compound & symmetry & theory & mass-specific isochoric heat capacity at 298 K [J/g·K] \\
\hline
Y2CuAuO4 & P-6m2, hexagonal & DFT-r2SCAN & 0.325 \\